SrAl2Si2O8 (space group P-3)
functional: LDA
atomic volume: 13.3 Å³ per atom

Co₂PtNi intermetallic (space group I4/mmm), -2% equibiaxial strain in (100)
functional: EAM (force field)
total energy per atom referenced to zero strain: 5.002 meV/atom
average in-plane normal stress (+ tensile, − compressive): -3.620 GPa

indium gallium aluminum nitride (InGa₂Al₂N₅) (space group Cm)
functional: PBEsol
E_form: -0.78 eV atom⁻¹

sodium chloride (NaCl₂) (space group I4/mmm)
functional: MACE-MPA-0 (machine-learned potential)
E_form: -1.31 eV atom⁻¹